Simulation summary

| Formula | Case | Theory | Remark | Result |
|---|---|---|---|---|
| amorphous InGaZnO4 (cooled at 270 K/ps) | O atom (bonded to 2 In and 1 Zn; 3.16 Å from the defect) at an O vacancy (charge 0; the missing O was bonded to 2 In and 1 Ga; nearest metals In at 1.7 Å, In at 2.1 Å, Ga at 2.4 Å, Ga at 3.1 Å and Ga at 3.4 Å) | LAK on r2SCAN geometries | such values missed their lab check; a learned potential made the glass; the structure isn't a minimum in HSE06 | nuclear quadrupole coupling constant C_Q of ¹⁷O 5.08 MHz |
| amorphous In-Ga-Zn oxide (In:Ga:Zn = 1:3:2) | O atom (bonded to 2 In, 1 Ga and 1 Zn; 2.54 Å from the defect) at interstitial H (charge +1; as a hydroxyl; nearest metals Ga at 2.5 Å, Zn at 2.6 Å, Zn at 2.6 Å, Zn at 2.7 Å and Zn at 2.7 Å) | LAK on r2SCAN geometries | such values missed their lab check; a learned potential made the glass | nuclear quadrupole coupling constant C_Q of ¹⁷O -3.08 MHz |
| non-crystalline In-Ga oxide of metal composition In:Ga = 3:1 | O atom (bonded to 3 In and 1 Ga; 3.20 Å from the defect) at an O vacancy (charge +2; the missing O was bonded to 3 In and 1 Ga; nearest metals In at 2.4 Å, In at 2.4 Å, In at 2.7 Å, Ga at 3.0 Å and Ga at 3.5 Å) | LAK on r2SCAN geometries | such values missed their lab check; a learned potential made the glass; includes a lasting rearrangement of the glass | nuclear quadrupole coupling constant C_Q of ¹⁷O -2.83 MHz |
| non-crystalline In-Ga oxide of metal composition In:Ga = 2:1 | O atom (bonded to 2 In and 2 Ga; 3.90 Å from the defect) at interstitial H (charge +1; as a hydroxyl; nearest metals In at 2.5 Å, In at 2.6 Å, Ga at 2.6 Å, In at 2.6 Å and In at 2.7 Å) | LAK on r2SCAN geometries | such values missed their lab check; a learned potential made the glass | nuclear quadrupole coupling constant C_Q of ¹⁷O 1.91 MHz |
| amorphous In-Ga-Zn-O (In:Ga:Zn = 5:1:6) | O atom (bonded to 2 In and 2 Zn at 1.94 to 2.16 Å), sample 2, generated by quenching, no defect introduced | r2SCAN with semicore states | such values missed their lab check; a learned potential made the glass | nuclear quadrupole coupling constant C_Q of ¹⁷O -1.54 MHz |
| Ga2O3 (amorphous) | O atom (bonded to 3 Ga at 1.84 to 2.15 Å), sample 4, generated by quenching, no defect introduced | r2SCAN with semicore states | such values missed their lab check; a learned potential made the glass | nuclear quadrupole coupling constant C_Q of ¹⁷O 4.23 MHz |
| amorphous In-Zn oxide (In:Zn = 5:1) | O atom (bonded to 4 In; 2.62 Å from the defect) at interstitial H (charge +1; as a hydroxyl; nearest metals In at 2.4 Å, In at 2.5 Å, In at 2.6 Å, In at 2.8 Å and In at 3.3 Å) | HSE06 on r2SCAN geometries | such values missed their lab check; a learned potential made the glass | nuclear quadrupole coupling constant C_Q of ¹⁷O 1.80 MHz |
| non-crystalline In-Ga oxide of metal composition In:Ga = 1:1 | O atom (bonded to 3 In and 1 Ga; 2.77 Å from the defect) at an O vacancy holding one H (charge +1; as H on metal; the missing O was bonded to 2 In and 2 Ga; nearest metals In at 2.2 Å, Ga at 2.4 Å, Ga at 2.4 Å, In at 2.8 Å and Ga at 3.4 Å) | HSE06 on r2SCAN geometries | such values missed their lab check; a learned potential made the glass | nuclear quadrupole coupling constant C_Q of ¹⁷O 2.57 MHz |
| amorphous In-Ga-Zn-O (In:Ga:Zn = 3:1:1) | O atom (neighbours Ga at 1.88 Å (which has 4 O), Zn at 2.04 Å (3 O), In at 2.12 Å (5 O), Zn at 2.15 Å (5 O); 2.56 Å from the defect) at an O vacancy (charge 0; the missing O was bonded to 2 In and 2 Zn; nearest metals In at 1.8 Å, Zn at 2.0 Å, Zn at 2.1 Å, In at 2.4 Å and Zn at 3.2 Å) | HSE06 on r2SCAN geometries | such values missed their lab check; a learned potential made the glass | nuclear quadrupole coupling constant C_Q of ¹⁷O 2.75 MHz; EFG asymmetry parameter η 0.63 |
| amorphous In-Ga-Zn-O (In:Ga:Zn = 1:2:1) | O atom (bonded to 1 In and 2 Ga at 1.84 to 2.18 Å), sample 2, generated by quenching, no defect introduced | DFT (r2SCAN) | such values missed their lab check; a learned potential made the glass | nuclear quadrupole coupling constant C_Q of ¹⁷O 4.92 MHz; EFG asymmetry parameter η 0.85 |
| amorphous In-Ga-Zn-O (In:Ga:Zn = 2:1:1) | O atom (bonded to 2 In and 1 Ga; 3.05 Å from the defect) at interstitial H (charge -1; as H on metal; nearest metals In at 1.7 Å, Zn at 2.3 Å, Ga at 3.0 Å, In at 3.4 Å and In at 3.4 Å) | DFT (r2SCAN) | such values missed their lab check; a learned potential made the glass; usually not the lowest form at this charge | nuclear quadrupole coupling constant C_Q of ¹⁷O 4.50 MHz; EFG asymmetry parameter η 0.34 |
| amorphous In-Ga-Zn-O (In:Ga:Zn = 1:1:2) | O atom (bonded to 1 In and 2 Zn at 1.90 to 2.14 Å), sample 5, generated by quenching, no defect introduced | r2SCAN with semicore states | such values missed their lab check; a learned potential made the glass | nuclear quadrupole coupling constant C_Q of ¹⁷O 3.78 MHz |